Calculated properties

formula, space group, case, functional, remark, result
4H-carborundum, -, "chlorine substitutional on carbon, 4H polytype, charge -1, on the C site with 4 Si at 1.88 to 1.90 Å", r2SCAN meta-GGA, such values missed their lab check, "initial-state C 1s core-level shift (CLS, binding-energy scale) from the perfect lattice for one atom in the shell 3.1 Å from the defect center, ranked 3rd of the shell's 3 site classes by decreasing value -0.38 eV; initial-state chemical shift of the carbon 1s binding energy with respect to the defect-free host, averaged over 5 atoms 3.1 Å from the defect centre (2nd of 3 environments at that distance in descending order of value) -0.28 eV; initial-state C 1s core-level binding energy shift relative to pristine bulk, averaged over 6 atoms at 3.1 Å from the defect center (highest value among 3 inequivalent site types at that distance) 0.13 eV; initial-state C 1s core-level shift (CLS) in binding energy vs. pristine bulk, mean over 3 atoms 5.4 Å from the defect centre -0.41 eV"
C, Fd-3m, "Ge on C's site next to a vacancy of C, charge -2", r2SCAN meta-GGA, such values missed their lab check, "initial-state C 1s core-level shift (CLS) in binding energy vs. pristine bulk, mean over 6 atoms 2.0 Å from the defect centre -3.39 eV; initial-state C 1s core-level shift (CLS) in binding energy vs. pristine bulk, mean over 11 atoms 2.7 Å from the defect centre -1.74 eV"